Formula; Symmetry; Case; Method; Calculated band gap [eV]; measured
AlO3Sn; P-31m, No. 162; -; HSE06 hybrid DFT; 3.5; -
Lu2N; P-3m1, No. 164; lattice fixed to that of Y2N; HSE06 hybrid DFT; 0.0; -
CaPbHf2O6; Imm2; -; BEEF-vdW; 3.5; -
Al2As3Ga3P2; Cm, No. 8; -; GGA-PBEsol; 1.3; -
Ge3SiTa4Ti4; Amm2, No. 38; (100) in-plane biaxial strain of +2.4%; rev-vdW-DF2; 0.0; -
BrCl7Sr4; P-43m, No. 215; -; HSE06 hybrid DFT; 6.2; -
GaHf3Rh6Zn2; Immm, No. 71; -; r2SCAN+rVV10; 0.0; -
Bi2CsHg2Rb; P4mm, No. 99; -; HISS+SOC; 0.0; -
InLiPdTi; F-43m, No. 216; -; DD-RSH-CAM; 0.6; -
OZn; I4/m, No. 87; -; r2SCAN+D3(BJ); 1.5; OZn (phase not stated): band gap = 3.35 eV (bulk, listed as optical band gap)
alpha-CTa2; P-3m1, No. 164; applied [11-20]–[1-100] shear of +3.6%; HISS; 0.0; unstrained CTa2 (P-3m1): band gap = 0 eV (a metal, no gap)
Ge2Sn5C; Amm2; -; PBEsol+SOC; 0.0; -
CuHg2AlSe4; I-4; -; HSE06 hybrid DFT; 0.8; -
Ge3SSe2Y6; C2/m, No. 12; (001) in-plane biaxial strain of -0.75%; HSE06 hybrid DFT; 0.0; -
PbSSeSn; Pmm2, No. 25; -; DFT-LDA; 0.0; -
CoFeSi2Sr; I-4m2, No. 119; +2.25% (001) biaxial strain, out-of-plane dimension fixed; HSE06 hybrid DFT; 0.0; -
RuRhPt4Al6; I4/mmm; -; r2SCAN meta-GGA; 0.0; -
O6PbTa2; P4/mmm, No. 123; -; r2SCANh; 3.3; -
SiSn; R-3m, No. 166; -; SCAN; 0.0; -
W3V; Cmmm; -; HSE06 hybrid DFT; 0.0; -
Cl6Cs2IrNa; Fm-3m, No. 225; uniaxially strained by +1.6% along [110]; rev-vdW-DF2; 1.4; -
BaO; P63mc; -; LDA (VWN); 2.1; BaO (Fm-3m): band gap = 4.2 eV (single crystal)
Ga2NSb; Pmc21; +1.2% uniaxial strain along [100]; HSE06 hybrid DFT; 0.0; -
AlMgSeTe3Tl; P1, No. 1; -; HSE06 hybrid DFT; 1.3; -
HfMg3N6Zr2; C2/m, No. 12; -; HSE06 hybrid DFT; 2.1; -
Cs2Mg3S8Zr2; P-1, No. 2; -; DD-PBE0; 3.4; -
BiGaIn2S6; Cm, No. 8; -; PBEsol+D3(BJ); 1.4; -
Nb2Ta2Ti; C2/m, No. 12; -; DFT-LDA; 0.0; -
S3Se3Sn2Zr; P3m1, No. 156; uniaxially strained by -0.75% along [11-20]; evGW0@r2SCAN; 1.4; -
Pd3Sn; I4/mmm, No. 139; -; DFT-LDA; 0.0; -
BaMnO6W; P312, No. 149; -; PBEsol+DMFT; 2.2; -
Au3LiY4; P4/mmm, No. 123; (001) in-plane biaxial strain of -2.4%; vdW-DF-C09; 0.0; -